Computed values

scheelite scandium vanadate, Cu at the Sc position (Cu_Sc)
functional: the study of a defect (r2SCAN, against HSE06's band edges)
formation energy of the defect with the Fermi level at mid-gap, under growth conditions that favour it: 1.76 eV

Ag2 Cd1 S1 Se3 Si1 [Cm, no. 8], As at the Se position (As_Se)
functional: the study of a defect (r2SCAN+rVV10, against HSE06's band edges)
formation energy of the defect with the Fermi level at mid-gap, under growth conditions that favour it: 0.91 eV

kyanite (Al2SiO5), Fe interstitial (Fe_i)
functional: the study of a defect (r2SCAN, against HSE06's band edges)
formation energy of the defect with the Fermi level at mid-gap, under growth conditions that favour it: 4.67 eV
interstitial E_f at EF = Eg/2 (elemental chemical potential): 4.67 eV

CuSCN [P63mc], As on S's site
functional: the study of a defect (r2SCAN, against HSE06's band edges)
formation energy of the defect with the Fermi level at mid-gap, under growth conditions that favour it: 0.95 eV

ordered Cd0.2Zn0.8Te0.8Se0.2 [Imm2, no. 44], N at the Se position (N_Se)
functional: the study of a defect (r2SCAN+rVV10, against HSE06's band edges)
formation energy of the defect with the Fermi level at mid-gap, under growth conditions that favour it: 1.63 eV
defect formation energy at mid-gap on the lowest-energy site under the most favorable growth conditions: 1.63 eV

La3 O6 Sn1 [R-3, no. 148], Zn interstitial (Zn_i)
functional: the study of a defect (r2SCAN, against HSE06's band edges)
formation energy of the defect with the Fermi level at mid-gap, under growth conditions that favour it: 1.57 eV
interstitial E_f at EF = Eg/2 (elemental chemical potential): 1.43 eV

ordered PbZr0.4Ti0.6O3 [Pmm2, no. 25], Be interstitial (Be_i)
functional: the study of a defect (r2SCAN, against HSE06's band edges, with one trapped carrier's self-interaction removed)
formation energy of the defect with the Fermi level at mid-gap, under growth conditions that favour it: 1.39 eV
interstitial E_f at EF = Eg/2 (elemental chemical potential): -2.07 eV

In2 Sn1 Te1 [I-42d, no. 122], Na at the In position (Na_In)
functional: the study of a defect (r2SCAN+rVV10, against HSE06's band edges)
formation energy of the defect with the Fermi level at mid-gap, under growth conditions that favour it: 1.87 eV

BiS2 (bismuth disulfide) [C2/m, no. 12], Pb at the S position (Pb_S)
functional: the study of a defect (r2SCAN+rVV10, against HSE06's band edges)
formation energy of the defect with the Fermi level at mid-gap, under growth conditions that favour it: 2.34 eV

Mg3BN3 (magnesium boron nitride) [P4/mmm, no. 123], Au interstitial (Au_i)
functional: the study of a defect (r2SCAN, against HSE06's band edges, with one trapped carrier's self-interaction removed)
formation energy of the defect with the Fermi level at mid-gap, under growth conditions that favour it: 5.52 eV
interstitial E_f at EF = Eg/2 (elemental chemical potential): 5.15 eV

Sn3GeO5 [P21], interstitial Al
functional: the study of a defect (r2SCAN, against HSE06's band edges)
formation energy of the defect with the Fermi level at mid-gap, under growth conditions that favour it: 3.21 eV
interstitial E_f at EF = Eg/2 (elemental chemical potential): -0.86 eV

S1 Se1 Si1 [P21/c, no. 14], Fe at the Si position (Fe_Si)
functional: the study of a defect (r2SCAN+rVV10, against HSE06's band edges)
formation energy of the defect with the Fermi level at mid-gap, under growth conditions that favour it: 0.84 eV

Ag1 Ga1 Mg2 Te4 [I-42m, no. 121], Br interstitial (Br_i)
functional: the study of a defect (r2SCAN+rVV10, against HSE06's band edges, with one trapped carrier's self-interaction removed)
formation energy of the defect with the Fermi level at mid-gap, under growth conditions that favour it: 2.29 eV
interstitial E_f at EF = Eg/2 (elemental chemical potential): 0.71 eV

ReTe2 [P-1], interstitial Fe
functional: the study of a defect (r2SCAN+rVV10, against HSE06's band edges)
formation energy of the defect with the Fermi level at mid-gap, under growth conditions that favour it: 2.21 eV
interstitial E_f at EF = Eg/2 (elemental chemical potential): 2.21 eV

O11 Ta2 W2 [R-3m, no. 166], Mo at the Ta position (Mo_Ta)
functional: the study of a defect (r2SCAN+rVV10, against HSE06's band edges)
formation energy of the defect with the Fermi level at mid-gap, under growth conditions that favour it: -0.42 eV
defect formation energy at mid-gap on the lowest-energy site under the most favorable growth conditions: -0.42 eV

trigonal tellurium, Pd interstitial (Pd_i)
functional: the study of a defect (r2SCAN+rVV10, against HSE06's band edges)
formation energy of the defect with the Fermi level at mid-gap, under growth conditions that favour it: 1.35 eV
interstitial E_f at EF = Eg/2 (elemental chemical potential): 0.31 eV